Calculated properties

Calculations on the Mn(Ga)-Cd(Ga) associate in wurtzite GaN in P63mc, No. 186 (charge -1, spin 2, about Cs symmetry, nucleus: N with 1 Mn at 1.87 Å, 2 Ga at 1.90 Å and 1 Cd at 2.22 Å, 1.87 Å from the atom with the most spin) with DD-PBE0 on HSE06 geometries yield a ¹⁴N isotropic hyperfine coupling constant of -1.05 MHz, a ¹⁴N anisotropic hyperfine constant b (A∥ = a + 2b) of -1.79 MHz and a Voronoi spin population of the atom of -0.034 electrons.

Calculations on N on O's site (2.1 Å into the monoclinic HfO2(010) from the electrode's outer plane; nearest its centre are N at 0.0 Å, Ti at 1.8 Å and Hf at 2.2 Å) in a stack of monoclinic HfO2(010) between TiN(001) electrodes with 3.7 more O per nm² with PBEsol on r²SCAN geometries (remark: atoms' shifts narrowly missed their lab check; one small model of the interface) yield a defect-induced N 1s XPS binding energy shift in the initial-state approximation for the one atom of the lower-valued of 2 types located 3.1 Å from the center of the defect of -0.07 eV, a defect-induced N 1s core-level binding energy shift (initial-state approximation, single atom at 3.1 Å from the defect centre, higher-valued of 2 groups there) of 0.02 eV, an initial-state O 1s binding energy shift due to the defect, for a single atom 3.2 Å from the defect centre of 0.00 eV and an initial-state Ti 2p binding energy shift due to the defect, for a single atom 3.4 Å from the defect centre of 0.04 eV.

Calculations on (1,3-cyclohexadiene)(methylcyclopentadienyl)iridium adsorbed on Ir(111), with a quarter layer of O in fcc hollows (2×2) (molecular adsorbate, areal density 0.98 nm⁻²) with rev-vdW-DF2 (remark: not checked against measurements; partly dissociated, with a bond stretched by over 18%; a bond of the surface opens) yield a binding energy to the surface (negative if bound) of -1.86 eV.

With ωB97M-V//ωB97X-D3(BJ), we obtain for the gas-phase reaction of YCl3 with Al(N(CH3)2)3 giving Y(N(CH3)2)Cl2 and Al(N(CH3)2)2Cl by ligand exchange (remark: not checked against measurements) a heat of reaction ΔH at 298 K of 26.9 kJ mol⁻¹, a molar Gibbs energy change on reaction at 100 °C and a pressure of 1 bar of 17.8 kJ mol⁻¹, a molar Gibbs energy change on reaction at 200 °C and a pressure of 1 bar of 15.6 kJ mol⁻¹, a molar Gibbs energy change on reaction at 300 °C and a pressure of 1 bar of 13.4 kJ mol⁻¹ and a molar Gibbs energy change on reaction at 400 °C and a pressure of 1 bar of 11.3 kJ mol⁻¹.

With r²SCAN on HSE06 geometries, we obtain for the Nb(Hf)-F(O) associate in monoclinic HfO2 in P21/c, No. 14 (Q = 0, S = 1, O site, CN 3, avg. d(O–Hf) = 2.08 Å, ~C1) a N↑ − N↓ summed over all F atoms of 0.06 electrons, a N↑ − N↓ summed over all Hf atoms of 0.10 electrons, a N↑ − N↓ summed over all Nb atoms of 1.47 electrons and a N↑ − N↓ summed over all O atoms of 0.38 electrons.

Calculations on the reaction Si-CH3 + CH3OH → Si-OCH3 + CH4 of one molecule with one Si-CH3 bond in hydrogenated amorphous silicon carbide (SiC:H) with 42% H (modelled as Si40C44H60) (at one 1.86 Å bond picked as typical, with the attacked Si bonded to 4 C, and the leaving C to 3 H and 1 Si at angles of 107°, 113° and 114° to the bond, with the molecule beside it, before it reacts) with r²SCAN+rVV10 (remark: the glass is a bond-switching model) yield a Bader atomic charge Q of the attacked silicon centre of 2.74 e, a QTAIM charge of the leaving C atom of -0.73 e, a net atomic charge of the molecule's O from Bader analysis of -1.16 e and a partial charge (Bader) on the transferred H of 0.59 e.

With r²SCAN+rVV10, we obtain for an unsupported 10-cation-layer slab model of the (10-10) surface of α-Ga2O3 (corundum, R-3c) (HF adsorbed on both surfaces at 3 per 67 Å² each, indexed to lattice parameters 5.0, 5.0 and 13.4 Å) (remark: not checked against measurements) an E_surf (mean of both faces, relative to the crystal and free HF at 0 K) of 0.5 J m-2, an energy relative to the bulk β (C2/m) phase and free HF at 0 K of 104.0 meV per cation, a polymorph energy difference, parent bulk minus β (C2/m) of -1.3 meV per cation and a binding energy per adsorbed HF relative to the pristine film (negative for favorable binding) of -2.131 eV.

With ωB97X-D3(BJ), we obtain for the TaH(CH3)3Cl + SiH4 → TaH2(CH3)3 + SiH3Cl ligand-exchange transition state in the gas phase (singlet-state reaction) a forming Si–Cl bond length of 2.22 Å and a Mayer bond order of the forming Si-Cl bond of 0.77.

With RPBE on r²SCAN geometries, we obtain for a Sn(i) center in hexagonal AlV2C in P63/mmc, No. 194 (remark: not checked against measurements; it pushes an atom of Al off its site) a solution energy of Sn relative to bulk Sn of 4.03 eV.

With r²SCAN, we obtain for vanadium (V, which isn't a vacancy) on Sn's site in rutile SnO2 in P42/mnm (in its lowest form at each charge) (remark: not checked against measurements) a V_rel (q = +1, E_F = VBM) of -8.5 Å³, a relaxation volume (charge state +1, electron reservoir at the CBM) of 0.1 Å³, a strain derivative of the defect formation energy, dE_f/dε, for biaxial tension in the (001) plane, q = +1, E_F at the VBM of 96 meV/% and a ∂E_form/∂ε for [100] uniaxial loading with free lateral relaxation, tensile strain positive, charge +1, Fermi energy at the VBM of 19 meV/%.

Calculations on Ti–N bond scission by NH3(aq) in the Ti(OH)3-NHTi(OH)3 cluster model of an oxidized Ti nitride surface (explicit solvation by 3 further H2O, 1 mol dm⁻³ etchant, mechanism in which the metal first coordinates the new ligand) with LC-ωPBE-D3(BJ)/SMD//B3LYP-D4 (remark: this method missed its lab check; no saddle was found, so a constrained structure stands in for it; includes the metal's uptake of water; the metal may hold too few waters; forms with a further bridge, which can be much lower, were left out) yield a relative free energy of TS2 at 25 °C (Ti-N cleavage, separated reactants taken as zero) of -10.8 kJ mol⁻¹.

Calculations on MgZnO2 (Pmc21) with Ga on 6.25% of the Zn sites (1.3×10²¹ cm⁻³) (ordered alloy, periodic array of neutral dopants, at the undoped r2SCAN lattice, no spin-orbit coupling) with LAK on r²SCAN geometries (remark: not checked against measurements) yield a doping-induced valence band edge shift (aligned at the host cores) of -0.038 eV, an unfolded weight at the valence band edge E_v of 91 %, a Ga contribution to the valence band maximum of 0.0 %, a ΔE_C on doping (host-core aligned) of -0.108 eV, a CBM spectral weight of 99 % and a projection of the CBM state onto Ga of 4.0 %.

With r²SCAN+rVV10, we obtain for the reaction O-H* + LaCp3 → O-La(C5H5)2* + CpH (first ligand exchange) on OH-terminated α-cristobalite SiO2(101) with 4.9 OH nm⁻² as single silanols (simulation box cross-sectional area: 1.63 nm2) a top of the slab's occupied states referenced to vacuum after the step once any gaseous product has left of -5.58 eV, a slab LUMO energy relative to vacuum after the reaction step (any gaseous product removed) of -1.65 eV and a post-step minus pre-step surface dipole moment per cell (outward positive, any released gas excluded) of 0.81 e Å.

With HSE, we obtain for O_i defect in amorphous In-Ga-Zn oxide, cation ratio In:Ga:Zn = 2:3:1 (site whose relaxed q = 0 state is a peroxy group, bonds in Å: first O to Ga 1.97, In 2.33 and In 2.57, second O to In 2.28 and 2.43) (remark: a learned potential made the glass; not checked against measurements, and a related check on crystals missed; a single hole may be bound too weakly; one site in one model) an effective electron correlation energy (U) of -0.64 eV.

With GGA-PBEsol, we obtain for Co in P63/mmc (in tension along [2-1-13], other stresses relaxed) a μ_tot (per 2-atom cell, 0% tensile strain) of 3.14 μ_B, a μ_tot (per 2-atom cell, 1% tensile strain) of 3.15 μ_B, a μ_tot (per 2-atom cell, 2.5% tensile strain) of 3.17 μ_B, a μ_tot (per 2-atom cell, 5% tensile strain) of 3.2 μ_B and a μ_tot (per 2-atom cell, 7.5% tensile strain) of 3.22 μ_B.

Calculations on a C atom (bonded to H, O and 2 C; one of 3 alike) of intact adsorbed Al(OiPr)3 on hydroxylated α-Al2O3(0001) surface with 15.3 bridging OH groups per nm² (adsorbate coverage of 0.73 per nm²) with HSE06 ΔSCF on r²SCAN+rVV10 geometries (remark: its lab check passed, but had no case like this) yield a C 1s binding energy (referenced to the vacuum level of the adsorbate-free surface, calibrated to one measured line) of 290.89 eV.

Calculations on the WSe2/Ga2Se3 heterobilayer with polar α-In2Se3-type Ga2Se3 (2×2 overlayer on a (√3×√3)R30° polar substrate strained to fit, tetrahedral side up, substrate P↑ (toward WSe2)) with optB86b-vdW (remark: not checked against measurements) yield a V(top vacuum) − V(bottom vacuum) of 1.081 V.

Calculations on the Si(i)-As(Si) associate in diamond cubic Si in Fd-3m, No. 227 (total spin moment of 0 μB in the +1 charge state and 1 μB in the 0 charge state) with DD-r²SCAN (remark: it has rearranged away from the named sites; such values missed their lab check) yield an E_rel (q = +1, from the q = 0 geometry) of 0.26 eV and an E_rel (q = 0, from the q = +1 geometry) of 0.34 eV.

With HISS, we obtain for an Ir(Zr) center in baddeleyite (ZrO2) (total spin moment of 2 μB in the +1 charge state and 1 μB in the 0 charge state) (remark: the spin is unsure; such values missed their lab check) a FWHM at 0 K of the luminescence from electron capture by a centre of charge +1 of 0.56 eV.

Calculations on interstitial Zr in amorphous Si3N4 (q = +2, ensemble mean over amorphous models, lowest-energy site in each) with r²SCAN (remark: a learned potential made the glass; the guest binds to a flaw of the glass in some cells) yield a Q_B(Zr) of 2.30 e and a total spin moment of the cell of 0.0 μ_B.

With DD-PBE0 on HSE06 geometries, we obtain for Sc on Si's site next to interstitial C in 4H-SiC in P63mc (4H polytype, charge -2, spin 1/2, on the quasi-cubic site of Si, about Cs symmetry, nucleus: C with 4 Si at 1.85 to 1.90 Å, 2.89 Å from the atom with the most spin, mean of 2 alike) an A_iso(¹³C) of 9.89 MHz, a dipolar part of the ¹³C hyperfine interaction, (A∥ − A_iso)/2 of 1.16 MHz and a Voronoi spin population of the atom of 0.011 electrons.

With HISS, we obtain for O_i near the SiO2/4H-SiC interface on the polar c-plane faces (interface 2, 4H-SiC(000-1) (C face) against a-SiO2, site 3.9 Å into the SiO2, nearest neighbours 2 Si for charge 0 and 2 Si for charge -2) (remark: one site in one model; shallow levels aren't counted; includes a wider rearrangement of the stack; its rebonding leaves an atom further out short of a bond; the defect moves or rebonds away from this site; its depth differs with its charge) a thermodynamically stable charge state with E_F at the 4H-SiC valence band maximum of 0.00 e and a lowest-formation-energy charge state at the 4H-SiC conduction band minimum of -2 e.

Calculations on the reaction NbI5* → NbI4* + I* on Si-terminated NbSi2(10-12) precovered with 5.2 I per nm² (1.53 nm² cell) with harmonic transition-state theory on optB88-vdW//rev-vdW-DF2 (remark: the same calculation in rev-vdW-DF2 missed its lab check on clean surfaces' barriers; it may split as it lands; only an estimate, as no saddle converged; may be too fast, as any rise to the separated fragments isn't counted) yield a log₁₀ of the forward rate constant k_f (s⁻¹) at 200 °C of 11.8, a log₁₀ of the forward rate constant k_f (s⁻¹) at 300 °C of 11.9 and a log₁₀ of the forward rate constant k_f (s⁻¹) at 400 °C of 12.0.

With CCSD(T) with measured sublimation enthalpies and rev-vdW-DF2's formation energy of the solid, we obtain for the reaction 13/3 Al(CH3CH(CH2)CH3)3(g) + [RuCl2(CO)3]2(g) → Ru2Al3(s) + 4/3 AlCl3(g) + 13 CH3C(CH2)CH3(g) + 6 CO(g) + 13/2 H2(g) a ΔH_r at 298 K of 4.85 eV.

With rev-vdW-DF2, we obtain for the band of the bend of CH bonded to two C and three Mo (mixed with the bend of CH bonded to two C, Mo and Pt; the 3rd highest in wavenumber of 4 such; 2 modes per cell) at the reacting site after the step Pt(MeCp)Me3 → Pt(MeCp)Me2* + Me* on bare Mo(110) (1.1 nm² cell) (remark: such values missed their lab check in r2SCAN+rVV10; other bonds also changed, which the equation doesn't show; the product may have lower forms) an intensity-weighted centroid of the harmonic frequencies of 960 cm^-1.

With r²SCAN, we obtain for an O atom (bonded to 3 In; to 4 In without the defect; 2.95 Å from the defect) at interstitial H (charge -1; as a hydroxyl; nearest metals In at 2.6 Å, In at 2.7 Å, In at 2.7 Å, In at 2.8 Å and In at 2.9 Å) in amorphous In2O3 (remark: not checked against measurements; a learned potential made the glass; it may ionize in a larger cell; metals trap two of the electrons, and in HSE06 such forms are almost never as stable as charge +1; includes a lasting rearrangement of the glass; without the cell's charged background, about 0.2 eV higher per unit of positive charge; with the core hole its sign may differ) an initial-state O 1s core-level binding energy shift relative to the O average in the defect-free film of -0.23 eV and an O 1s binding energy shift in the initial-state approximation, relative to the same atom without the defect of 0.11 eV.

With r²SCAN+rVV10, we obtain for the reaction AsH2C(CH3)3(g) → AsHC(CH3)3* + H* (dissociative adsorption; AsHC(CH3)3 goes to the Ga atom and H to the As atom) at two bonded surface atoms (bare Ga and bare As) on GaAs (111)A (clean, 2x2 reconstruction) (slab model with a 1.66 nm² lateral cell) (remark: this method missed its lab check on barriers) a transition-state energy relative to the adsorbed state of 1.14 eV, a ΔE‡ measured from the infinitely separated reactants of 0.38 eV, an energy barrier of the reverse step of 1.00 eV and an overall energy barrier (largest rise from any state to a later one) of 1.14 eV.

With collision-limit rate theory on ωB97M-V//ωB97X-D3(BJ), we obtain for the gas-phase reaction HfH3(CH3O) + H2 → HfH4 + CH3OH (remark: this method missed its lab check on rates; no saddle was found, and the real rate may be far lower) a log₁₀ of the upper-bound fraction of reactive collisions at 100 °C (infinite-pressure limit) of -29.5, a log₁₀ of the upper-bound fraction of reactive collisions at 200 °C (infinite-pressure limit) of -23.2, a log₁₀ of the upper-bound fraction of reactive collisions at 300 °C (infinite-pressure limit) of -19.1 and a log₁₀ of the upper-bound fraction of reactive collisions at 400 °C (infinite-pressure limit) of -16.2.

Calculations on a Ce(Zn) center in zincite (ZnO) (+2 charge state, 1 × 10²⁰ defects per cm³, excluding scattering by free carriers, isotropic average) with r²SCAN + T-matrix and Boltzmann transport (remark: this method missed its lab check on dopants that give free carriers; the defect's scattering is probably a little low) yield a relative lowering of the 300 K lattice thermal conductivity of 53 % and an excess thermal resistivity at 300 K of 24 m K/kW.

With CCSD(T)//ωB97X-D3(BJ), we obtain for AlCl3 + GeH2 → Al(GeH2Cl)Cl2 (insertion, gas phase) (remark: the same calculation in ωB97M-V missed its lab check on activation energies; its basis overbinds saddles with such heavy atoms, so the barrier is probably too low) a TS enthalpy at 298 K relative to separated reactants (singlet pathway, step 2 of 2) of -101.8 kJ mol⁻¹.

Calculations on the gas-phase dissociative electron attachment e⁻ + Mo(allyl)(CO)2 → Mo(allyl)(CO)⁻ + CO with CCSD(T)//ωB97X-D3(BJ) (remark: not checked against measurements; some of this molecule's thresholds have a large triples correction; a ground state's spin is unsure) yield a thermodynamic threshold energy at 0 K of 0.68 eV.

Calculations on a Cl atom (in ClSi; bonded to Si) of reacted SiCl2 (split into ClSi (on W) and Cl (on W)) on clean W(110) surface (adsorbate coverage of 0.88 per nm²) with RPBE ΔSCF on r²SCAN+rVV10 geometries (remark: not checked against measurements; other products may be lower) yield a ΔBE(Cl 2p3/2) vs. Cl bonded to Si in SiCl2(g) (adsorbate-free surface work function Φ added) of -2.39 eV.